Simulation summary

Within hybrid DFT (HSE06), a random alloy of Cd0.75Zn0.25SnAs2 in I-42d is found to have a calculated band gap E_g of 0.4 eV. RhPt₆Cu in #123 was studied in r2SCAN + SOC, where its Rh orbital magnetic moment (spin quantization axis along c) equals -0.023 μB, its Cu orbital magnetic moment (spin quantization axis along c) equals -0.016 μB, its Rh orbital moment for magnetization along [110] equals 0.025 μB and its Cu orbital moment for magnetization along [110] equals -0.010 μB. Ir(110)/1L-antimonene was studied in r2SCAN+rVV10 (remark: the sheet didn't stay whole), where its VL shift on addition of the two-dimensional layer equals -0.775 eV. Within r2SCAN + SOC, Na2MnSe3 in C2/m is found to have a magnetic anisotropy constant K of 0.12 MJ/m³ and a MAE of 0.095 meV per magnetic atom. Ti₅MnRu₆ in #71 was studied in r2SCAN + SOC, where its Mn orbital moment for magnetization along the a axis equals 0.027 μB and its Mn orbital magnetic moment (spin quantization axis along c) equals 0.029 μB. Within r2SCAN + SOC, V₂MnGa₂ in #12 is found to have a V orbital moment for magnetization along [1 0 0.56] of -0.023 μB, a Mn orbital moment for magnetization along [1 0 0.56] of 0.012 μB, a V orbital moment for magnetization along [0.28 0 1] of -0.018 μB and a Mn orbital moment for magnetization along [0.28 0 1] of 0.010 μB. BiGeTeO₆ in #163 was studied in hybrid DFT (HSE06), where its calculated minimum vertical gap between the valence and conduction bands equals 1.14 eV and its calculated band gap including spin-orbit coupling equals 0.87 eV. Within r2SCAN+rVV10, La₅IrSe₄ in #139 is found to have a main component V_zz of the EFG tensor at Ir of 42.6 ×10²¹ V/m², an Ir quadrupolar asymmetry parameter η_Q of 0.00, a modulus of the iridium nuclear quadrupole coupling e²Qq/h of 840 MHz and a highest zero-field quadrupole resonance frequency of the Ir nuclei of 420 MHz. Within DFT (r2SCAN), ZrNiIrZn in #119 is found to have a main component V_zz of the EFG tensor at Ir of 2.33 ×10²¹ V/m², an Ir quadrupolar asymmetry parameter η_Q of 0.00, a modulus of the iridium nuclear quadrupole coupling e²Qq/h of 46.0 MHz and a highest zero-field quadrupole resonance frequency of the Ir nuclei of 23.0 MHz. Within r2SCAN + SOC, electrons in HfCuSiAs in #129 (remark: The undoped crystal's own electrons and holes change the coefficient by 10 μV/K or more up to 10²¹ per cm³ at 300 K, up to 10²¹ at 600 K and up to 10²¹ at 900 K, and the second set's often at heavier doping and lower temperature too. Those values hang on the overlap, and on giving electrons and holes the same relaxation time. r2SCAN can close a real gap) is found to have a S at carrier concentration 1e+18 cm⁻³ and T = 300 K of -5 μV K⁻¹, a S at carrier concentration 1e+19 cm⁻³ and T = 300 K of -5 μV K⁻¹, a S at carrier concentration 1e+20 cm⁻³ and T = 300 K of -5 μV K⁻¹ and a S at carrier concentration 1e+21 cm⁻³ and T = 300 K of -3 μV K⁻¹. Aluminum at the lead position in barium hexafluoroplumbate in #148 (at the defect's most favorable μ limit) was studied in r2SCAN with HSE06 band edges (remark: further charges may be stable), where its formation energy (E_F = E_g/2) equals 0.91 eV. Within r2SCAN+U, Yb₂CoOsO₆ in #2 is found to have a modulus of the osmium nuclear quadrupole coupling e²Qq/h of 99.4 MHz and a highest zero-field quadrupole resonance frequency of the Os nuclei of 54.7 MHz. HgZnF6 in P-1 was studied in DFT (r2SCAN), where its main component V_zz of the EFG tensor at Hg equals -20.0 ×10²¹ V/m², its Hg quadrupolar asymmetry parameter η_Q equals 0.06, its modulus of the mercury nuclear quadrupole coupling e²Qq/h equals 188 MHz and its highest zero-field quadrupole resonance frequency of the Hg nuclei equals 93.8 MHz. Within r2SCAN+U with HSE06's shift, glassy (SiO₂)₀.₉₅₃(La₂O₃)₀.₀₄₇ (remark: a learned potential made the glass) is found to have a calculated optical gap E_opt from Tauc extrapolation of 6.675 eV and a refractive index at 633 nm of 1.529. La₅AuSn₂ in #55 was studied in DFT (r2SCAN), where its main component V_zz of the EFG tensor at Au equals -14.6 ×10²¹ V/m², its Au quadrupolar asymmetry parameter η_Q equals 0.22, its modulus of the gold nuclear quadrupole coupling e²Qq/h equals 193 MHz and its highest zero-field quadrupole resonance frequency of the Au nuclei equals 97.1 MHz. Within DFT (r2SCAN), Gd₂YMg₃Pd₂Au in #38 is found to have a modulus of the gold nuclear quadrupole coupling e²Qq/h of 93.0 MHz and a highest zero-field quadrupole resonance frequency of the Au nuclei of 46.8 MHz. Within r2SCAN with HSE06 band edges, a vacant niobium site in barium magnesium niobate in #164 (at the defect's most favorable μ limit) is found to have a charge-state +3 formation energy (E_F at the VB maximum) of 0.99 eV, a charge-state +2 formation energy (E_F at the VB maximum) of 2.32 eV, a charge-state 0 formation energy (E_F at the VB maximum) of 4.35 eV, a charge-state -1 formation energy (E_F at the VB maximum) of 6.00 eV, a charge-state -2 formation energy (E_F at the VB maximum) of 8.50 eV and a charge-state -3 formation energy (E_F at the VB maximum) of 11.03 eV. Within HSE06 + SOC, holes in BaSbF5 in Pbcm is found to have a highest power factor normalised by the relaxation time at 600 K of 11 ×10¹⁰ W/(m K² s) and a highest power factor normalised by the relaxation time at 900 K of 14 ×10¹⁰ W/(m K² s). Within DFT (r2SCAN), the 193Ir Mössbauer spectrum of Ru5IrGa6 in Immm is found to have a ΔE_Q(Ir) of -0.29 mm/s, a main component V_zz of the EFG tensor at Ir of -1.68 ×10²¹ V/m² and an Ir quadrupolar asymmetry parameter η_Q of 0.84. Within DFT (r2SCAN), NbP₄O₁₂ in #15 (at 300 kelvin) is found to have a frequency below which phonons contribute 90% of κ_L in 100 nm grains of 335 cm^-1. Within r2SCAN+rVV10, Fr₅AuO₂Te in #123 is found to have a main component V_zz of the EFG tensor at Au of -61.3 ×10²¹ V/m², an Au quadrupolar asymmetry parameter η_Q of 0.00, a modulus of the gold nuclear quadrupole coupling e²Qq/h of 810 MHz and a highest zero-field quadrupole resonance frequency of the Au nuclei of 405 MHz. Within DFT (r2SCAN), Eu2Au6Al3 in R-3c is found to have a main component V_zz of the EFG tensor at Au of 19.8 ×10²¹ V/m² and an Au quadrupolar asymmetry parameter η_Q of 0.66. RhAuZn2 in P4/mmm was studied in DFT (r2SCAN), where its main component V_zz of the EFG tensor at Au equals 28.2 ×10²¹ V/m², its Au quadrupolar asymmetry parameter η_Q equals 0.00, its modulus of the gold nuclear quadrupole coupling e²Qq/h equals 374 MHz and its highest zero-field quadrupole resonance frequency of the Au nuclei equals 187 MHz. TlAg2OsCl8 in P-1 was studied in r2SCAN+rVV10, where its main component V_zz of the EFG tensor at Tl equals -8.41 ×10²¹ V/m², its main component V_zz of the EFG tensor at Os equals 6.00 ×10²¹ V/m² and its Os quadrupolar asymmetry parameter η_Q equals 0.58.